MACE-MPA-0+D3(BJ) (machine-learned potential) gives In$_{4}$PAsSb$_{2}$ [R3m] a G$_{H}$ of 17.69 GPa, a polycrystalline Young's modulus (Hill) of 47.53 GPa, a second-order elastic constant C$_{11}$ of 80.88 GPa, a second-order elastic constant C$_{12}$ of 38.86 GPa, a second-order elastic constant C$_{13}$ of 32.91 GPa and a second-order elastic constant C$_{33}$ of 84.86 GPa. DFT-PBEsol predicts that BaSr$_{2}$TiSn$_{2}$O$_{9}$ [P3m1] has a calculated electronic band gap of 3.0 eV.